interstitial H near the interface of SiO2 on the polar faces of 4H-SiC (model 3), 0.1 Å into the amorphous SiO2 from interface 2, the C face, (000-1), of 4H-SiC against SiO2, bonded to 1 C at charge +1, bonded to 1 Si at charge -1 by HISS (remark: one site in one model; its depth differs with its charge; the same calculation in HSE06 missed its lab check) => U_eff (q = 0) -1.31 eV